crystal  space group  system  theory  result
Zr3Si2  P4/mbm  spin-orbit: if heavy  r2SCAN  r2SCAN resistivity of a square wire of width 8 nm at 300 K, including any spin-orbit correction 44.7 μΩ-cm
AlB2-type TiB2  P6/mmm  -  r2SCAN  r2SCAN resistivity of a square wire of width 8 nm at 300 K, including any spin-orbit correction 30.1 μΩ-cm; electron transport relaxation time τ<sub>tr</sub> at 300 K (Drude model, r2SCAN, incl. any SOC correction) 51.6 fs; phonon-limited resistivity at 77 K from the Ziman formula (r2SCAN, including any spin-orbit correction) 0.18 μΩ-cm; ω<sub>p</sub> (r2SCAN + SOC correction, if any) 3.76 eV; r2SCAN phonon-limited temperature coefficient of resistivity α at 300 K with any correction for spin-orbit coupling 0.551 % per K; ratio of the largest to the smallest principal resistivity 1.28